cubic SrCaAuSb in #216 by r2SCAN+rVV10 → electrons per atom (filled shells, Au 5d) 9.9, band centre from the valence band top (filled shells, Au 5d) -4.18 eV, electrons per atom (filled shells, Sb 5s) 1.8, band centre from the valence band top (filled shells, Sb 5s) -9.10 eV, electrons per atom (filled shells, Sb 5p) 4.7, band centre from the valence band top (filled shells, Sb 5p) -2.08 eV
ZrCo2Ga5 in I4/mmm by r²SCAN → electrons per atom (filled shells, Zr 4d) 3.3, band centre from the Fermi level (filled shells, Zr 4d) -2.52 eV, electrons per atom (filled shells, Co 3d) 8.0, band centre from the Fermi level (filled shells, Co 3d) -1.71 eV, electrons per atom (filled shells, Ga 4s) 1.0, band centre from the Fermi level (filled shells, Ga 4s) -6.97 eV
tetragonal Ti5FeIr4 in #123 by r²SCAN → electrons per atom (filled shells, Ti 3d) 2.8, band centre from the Fermi level (filled shells, Ti 3d) -2.82 eV, electrons per atom (filled shells, Fe 3d) 6.9, band centre from the Fermi level (filled shells, Fe 3d) -2.20 eV, electrons per atom (filled shells, Ir 5d) 8.0, band centre from the Fermi level (filled shells, Ir 5d) -3.77 eV
tetragonal NaBa4CuO4(CO3)2 in #121 by r²SCAN → electrons per atom (filled shells, O 2p) 5.0, band centre from the valence band top (filled shells, O 2p) -2.88 eV
monoclinic CuAsF6 in #12 by r²SCAN → electrons per atom (filled shells, F 2p) 5.4, band centre from the valence band top (filled shells, F 2p) -6.58 eV
CuAuSi in Fmmm by r²SCAN → electrons per atom (filled shells, Cu 3d) 9.7, band centre from the Fermi level (filled shells, Cu 3d) -3.84 eV, electrons per atom (filled shells, Au 5d) 9.6, band centre from the Fermi level (filled shells, Au 5d) -5.32 eV, electrons per atom (filled shells, Si 3p) 3.2, band centre from the Fermi level (filled shells, Si 3p) -4.58 eV
monoclinic Zr2TiNiPd3As4 in #6 by r²SCAN → electrons per atom (filled shells, Pd 4d) 9.2, band centre from the Fermi level (filled shells, Pd 4d) -3.69 eV, electrons per atom (filled shells, As 4s) 1.6, band centre from the Fermi level (filled shells, As 4s) -12.06 eV, electrons per atom (filled shells, As 4p) 3.8, band centre from the Fermi level (filled shells, As 4p) -4.13 eV
monoclinic Ag3HfBr2F6 in #12 by r²SCAN → electrons per atom (filled shells, Ag 4d) 9.8, band centre from the Fermi level (filled shells, Ag 4d) -2.18 eV, electrons per atom (filled shells, Hf 5d) 1.4, band centre from the Fermi level (filled shells, Hf 5d) -4.85 eV, electrons per atom (filled shells, Br 4p) 5.4, band centre from the Fermi level (filled shells, Br 4p) -2.37 eV
triclinic C20H30Cl2MnN8O4 in #2 by r2SCAN+rVV10 → electrons per atom (filled shells, Mn 3d) 5.2, band centre from the valence band top (filled shells, Mn 3d) -2.13 eV, electrons per atom (filled shells, C 2p) 2.7, band centre from the valence band top (filled shells, C 2p) -6.33 eV, electrons per atom (filled shells, O 2p) 4.5, band centre from the valence band top (filled shells, O 2p) -4.83 eV
Mg3Zr4 in P63/m by r²SCAN → electrons per atom (filled shells, Zr 4d) 3.3, band centre from the Fermi level (filled shells, Zr 4d) -1.26 eV
AgMg(CO3)2 in P-1 by r²SCAN → electrons per atom (filled shells, Ag 4d) 9.5, band centre from the valence band top (filled shells, Ag 4d) -2.74 eV, electrons per atom (filled shells, C 2p) 1.4, band centre from the valence band top (filled shells, C 2p) -6.66 eV, electrons per atom (filled shells, O 2p) 4.8, band centre from the valence band top (filled shells, O 2p) -3.86 eV
tetragonal Co3MnN4 in #121 by r²SCAN → electrons per atom (filled shells, Co 3d) 7.3, band centre from the Fermi level (filled shells, Co 3d) -2.85 eV, electrons per atom (filled shells, Mn 3d) 5.3, band centre from the Fermi level (filled shells, Mn 3d) -3.40 eV, electrons per atom (filled shells, N 2p) 4.2, band centre from the Fermi level (filled shells, N 2p) -5.34 eV
monoclinic Ce2InBr8 in #12 by r2SCAN+U → electrons per atom (filled shells, Ce 5d) 1.6, electrons per atom (filled shells, Ce 4f) 1.2, band centre from the valence band top (filled shells, Ce 4f) -1.20 eV, electrons per atom (filled shells, In 5s) 1.4, band centre from the valence band top (filled shells, In 5s) -4.34 eV, electrons per atom (filled shells, In 5p) 1.2
cubic AuTi2S4 in #227 by r²SCAN → electrons per atom (filled shells, Au 5d) 9.5, band centre from the Fermi level (filled shells, Au 5d) -4.25 eV, electrons per atom (filled shells, Ti 3d) 2.6, band centre from the Fermi level (filled shells, Ti 3d) -3.30 eV, electrons per atom (filled shells, S 3p) 4.7, band centre from the Fermi level (filled shells, S 3p) -4.14 eV
tetragonal FeIr5In4 in #123 by r²SCAN → electrons per atom (filled shells, Fe 3d) 6.4, band centre from the Fermi level (filled shells, Fe 3d) -4.03 eV, electrons per atom (filled shells, Ir 5d) 8.2, band centre from the Fermi level (filled shells, Ir 5d) -2.63 eV, electrons per atom (filled shells, In 5s) 1.0, band centre from the Fermi level (filled shells, In 5s) -7.12 eV
tetragonal LaFeRhP2 in #119 by r²SCAN → electrons per atom (filled shells, Rh 4d) 8.3, band centre from the Fermi level (filled shells, Rh 4d) -3.53 eV, electrons per atom (filled shells, P 3p) 3.6, band centre from the Fermi level (filled shells, P 3p) -4.38 eV
Co2TiGe in Fm-3m by r²SCAN → electrons per atom (filled shells, Ge 4p) 3.3, band centre from the Fermi level (filled shells, Ge 4p) -4.54 eV
Ta2VIr in P42/mmc by r²SCAN → electrons per atom (filled shells, Ta 5d) 4.1, band centre from the Fermi level (filled shells, Ta 5d) -2.71 eV, electrons per atom (filled shells, V 3d) 3.8, band centre from the Fermi level (filled shells, V 3d) -1.73 eV, electrons per atom (filled shells, Ir 5d) 7.8, band centre from the Fermi level (filled shells, Ir 5d) -3.80 eV
orthorhombic LiHfSnS4 in #74 by r²SCAN → electrons per atom (filled shells, Hf 5d) 2.6, electrons per atom (filled shells, Sn 5s) 1.5, band centre from the Fermi level (filled shells, Sn 5s) -6.75 eV, electrons per atom (filled shells, Sn 5p) 1.8, electrons per atom (filled shells, S 3p) 4.7, band centre from the Fermi level (filled shells, S 3p) -3.54 eV
SrLa2Ir in R-3m by r²SCAN → electrons per atom (filled shells, La 5d) 2.1, band centre from the Fermi level (filled shells, La 5d) -2.14 eV, electrons per atom (filled shells, La 4f) 0.2, band centre from the Fermi level (filled shells, La 4f) -2.43 eV, electrons per atom (filled shells, Ir 5d) 8.0, band centre from the Fermi level (filled shells, Ir 5d) -2.84 eV
rhombohedral Ti3Fe8Ge in #160 by r²SCAN → electrons per atom (filled shells, Ti 3d) 2.9, band centre from the Fermi level (filled shells, Ti 3d) -1.99 eV, electrons per atom (filled shells, Fe 3d) 6.8, band centre from the Fermi level (filled shells, Fe 3d) -2.59 eV, electrons per atom (filled shells, Ge 4s) 1.5, band centre from the Fermi level (filled shells, Ge 4s) -9.33 eV
trigonal La6MnGe2S14 in #143 by r²SCAN → electrons per atom (filled shells, La 5d) 1.7, electrons per atom (filled shells, La 4f) 0.2, band centre from the valence band top (filled shells, La 4f) -1.90 eV, electrons per atom (filled shells, Mn 3d) 5.3, band centre from the valence band top (filled shells, Mn 3d) -2.59 eV, electrons per atom (filled shells, Ge 4s) 1.2
monoclinic C5H4O2N2 in #11 by r2SCAN+rVV10 → electrons per atom (filled shells, C 2p) 2.5, band centre from the valence band top (filled shells, C 2p) -5.14 eV, electrons per atom (filled shells, H 1s) 0.6, band centre from the valence band top (filled shells, H 1s) -6.00 eV, electrons per atom (filled shells, O 2p) 4.7, band centre from the valence band top (filled shells, O 2p) -3.26 eV
cubic HfFeRuAl in #216 by r²SCAN → electrons per atom (filled shells, Hf 5d) 3.1, band centre from the Fermi level (filled shells, Hf 5d) -2.74 eV, electrons per atom (filled shells, Fe 3d) 6.8, band centre from the Fermi level (filled shells, Fe 3d) -2.06 eV, electrons per atom (filled shells, Ru 4d) 7.5, band centre from the Fermi level (filled shells, Ru 4d) -2.55 eV
rhombohedral BaZr(BO3)2 in #148 by r²SCAN → electrons per atom (filled shells, O 2p) 5.0, band centre from the valence band top (filled shells, O 2p) -2.65 eV
BaGa2TeO6 in C2/c by r²SCAN → electrons per atom (filled shells, Ba 5p) 5.9, band centre from the valence band top (filled shells, Ba 5p) -10.29 eV, electrons per atom (filled shells, Ga 4s) 0.5, band centre from the valence band top (filled shells, Ga 4s) -6.02 eV, electrons per atom (filled shells, Ga 4p) 0.8, band centre from the valence band top (filled shells, Ga 4p) -3.73 eV
tetragonal CdBeO2 in #122 by r²SCAN → electrons per atom (filled shells, Cd 4d) 9.9, band centre from the valence band top (filled shells, Cd 4d) -6.75 eV, electrons per atom (filled shells, O 2p) 5.1, band centre from the valence band top (filled shells, O 2p) -2.16 eV
trigonal RbLiSbCl6 in #149 by r2SCAN+rVV10 → electrons per atom (filled shells, Rb 4p) 6.0, band centre from the valence band top (filled shells, Rb 4p) -9.89 eV, electrons per atom (filled shells, Sb 5s) 1.7, band centre from the valence band top (filled shells, Sb 5s) -8.84 eV, electrons per atom (filled shells, Sb 5p) 2.0, electrons per atom (filled shells, Cl 3p) 5.5
hexagonal La2NiPtP2 in #187 by r²SCAN → electrons per atom (filled shells, La 5d) 2.1, band centre from the Fermi level (filled shells, La 5d) -3.07 eV, electrons per atom (filled shells, La 4f) 0.2, band centre from the Fermi level (filled shells, La 4f) -2.15 eV, electrons per atom (filled shells, Ni 3d) 8.9, band centre from the Fermi level (filled shells, Ni 3d) -1.84 eV
hexagonal WCo5 in #189 by r²SCAN → electrons per atom (filled shells, W 5d) 5.1, band centre from the Fermi level (filled shells, W 5d) -3.39 eV, electrons per atom (filled shells, Co 3d) 7.8, band centre from the Fermi level (filled shells, Co 3d) -2.45 eV
Sc4RuAl in C2/c by r²SCAN → electrons per atom (filled shells, Sc 3d) 1.8, band centre from the Fermi level (filled shells, Sc 3d) -1.54 eV, electrons per atom (filled shells, Ru 4d) 7.5, band centre from the Fermi level (filled shells, Ru 4d) -2.53 eV, electrons per atom (filled shells, Al 3p) 2.8, band centre from the Fermi level (filled shells, Al 3p) -1.81 eV
triclinic C24H24N6O8S2Zn in #2 by r2SCAN+rVV10 → electrons per atom (filled shells, N 2p) 3.5, band centre from the valence band top (filled shells, N 2p) -5.12 eV, electrons per atom (filled shells, H 1s) 0.6, band centre from the valence band top (filled shells, H 1s) -6.56 eV, electrons per atom (filled shells, Zn 3d) 10, band centre from the valence band top (filled shells, Zn 3d) -5.31 eV